DFT results

ZrTiGe2Si2 in P2, -0.5% biaxial strain in the (001) plane / DFT (LDA) / calculated band gap 0.0 eV
Al4PAs2Sb in R3m / DFT-r2SCAN / calculated band gap 0.7 eV